Simulation summary

a gallium vacancy near the interface of Al2SiO5 with the (0001) surface of GaN (depth 4.1 Å in GaN, interface 2 = N-polar (000-1) GaN meeting Al2SiO5, 4 N nearest neighbours) was studied in r2SCAN meta-GGA (remark: one site in one model; shallow levels aren't counted; a nearby site is lower; a lower state of another sort isn't counted; the defect moves or rebonds away from this site), where its q(E_F = E_VBM), GaN equals 3 e and its thermodynamically stable charge state at E_F = E_CBM in GaN equals -3 e.
a SH-treated Ga dangling bond (N3 back-bonded) near the SiO2/GaN interface on the polar faces (distance from interface 1 0.7 Å, within GaN, (0001) Ga-face in contact with SiO2) was studied in HISS (remark: one site in one model; shallow levels aren't counted; a lower structure may be missing; the passivant also bonds to other atoms; a nearby site is lower; a lower state of another sort isn't counted; its depth differs with its charge), where its q(E_F = E_VBM), GaN equals 2 e and its thermodynamically stable charge state at E_F = E_CBM in GaN equals 0.00 e.
a complex of one nitrogen vacancy and 2 hydrogen atoms near the interface of Al2O3 on GaN(0001) (distance from interface 1 1.5 Å, within GaN, (0001) Ga-face in contact with Al2O3) was studied in TASK (remark: one site in one model; shallow levels aren't counted; the passivant doesn't stay bonded at the defect; the defect moves or rebonds away from this site; includes a wider rearrangement of the stack; its depth differs with its charge), where its q(E_F = E_VBM), GaN equals 5 e and its thermodynamically stable charge state at E_F = E_CBM in GaN equals -1 e.
an H interstitial near where HfO2 meets the (0001) face of GaN (interface 1: Ga-face GaN(0001)/HfO2, 2.5 Å into GaN, coordination: 1 N (q = +1), 3 Ga (q = -1)) was studied in HISS (remark: one site in one model; shallow levels aren't counted), where its q(E_F = E_VBM), GaN equals 1 e and its thermodynamically stable charge state at E_F = E_CBM in GaN equals -1 e.
(V_N + F) near the interface of polar-oriented GaN with overlying Si3N4 (depth 5.1 Å in a-Si3N4 from interface 1 with the Ga face (0001) of GaN) was studied in HSE06 hybrid DFT (remark: one site in one model; shallow levels aren't counted; includes a wider rearrangement of the stack), where its q(E_F = E_VBM), GaN equals 2 e and its thermodynamically stable charge state at E_F = E_CBM in GaN equals 0.00 e.
an Al vacancy near the interface of pseudomorphic Al0.5Ga0.5N on GaN(0001) (in Al0.5Ga0.5N, 3.5 Å from interface 2 (GaN (000-1), N face, against Al0.5Ga0.5N), 4 N neighbours) was studied in r2SCAN meta-GGA (remark: one site in one model; shallow levels aren't counted), where its q(E_F = E_VBM), GaN equals 0.00 e and its thermodynamically stable charge state at E_F = E_CBM in GaN equals -3 e.